First-principles data

DFT (r2SCAN) run on Bi8NiAl7(BO3)16(001) surface in C2 finished: surface energy per unit area = 0.94 J m⁻²